Simulation summary

Task: estimate the DFT-r2SCAN result for Ba₂ZrTiN₄ [P4mm].
Answer: no 2.714 and nc 2.599

In the lab, BeF2 (amorphous) shows a refractive index of 1.275 (at 589 nm) and a refractive index of 1.275 (visible light, printed wavelength doubtful).
Q: What does DFT-r2SCAN give for α-quartz BeF₂ [P3₁21]?
A: The no is 1.342 and the nc is 1.344.

Q: What does DFT-r2SCAN give for RbGe₃TaO₉ [P6̄c2]?
A: The no is 1.714 and the nc is 1.788.

Experimentally, MoO3 (Pnma) has a refractive index of 2.3.
Task: estimate the r2SCAN and r2SCAN+rVV10 result for MoO₃ [Pc].
Answer: index of refraction (polarization at polar angle 73° from z, azimuth 0° from x) 1.949, index of refraction (polarization at polar angle 17° from z, azimuth 180° from x) 2.499 and nb 2.554

Q: What does DFT-r2SCAN give for LiP5 [Pna21]?
A: The refractive index for polarisation parallel to the a-axis is 3.115, the nb is 2.949 and the nc is 3.155.

Q: What does DFT-r2SCAN give for Sr₆Nb₂O₁₁ [P1]?
A: The index of refraction (polarization at polar angle 85° from z, azimuth −36° from x) is 1.923, the index of refraction (polarization at polar angle 50° from z, azimuth 58° from x) is 1.943 and the index of refraction (polarization at polar angle 40° from z, azimuth −132° from x) is 1.945.

Task: estimate the DFT-r2SCAN result for LiNbO3-type ZnTiO3 [R3c].
Answer: no 2.398 and nc 2.255

Experimentally, SiC (6H, P63mc) has a refractive index of 2.68 (at 620 nm, along c, 293 K). Experimentally, SiC (carborundum) has a refractive index of 2.65 (single crystal, at 589 nm, in the basal plane).
Q: What does DFT-r2SCAN give for 21H-SiC [P3m1]?
A: The no is 2.559 and the nc is 2.591.